DFT results

DFT (r2SCAN) predicts that Ta2Al3Co3 (C222) (remark: doubtful) has an energy of formation of -0.1 eV per atom.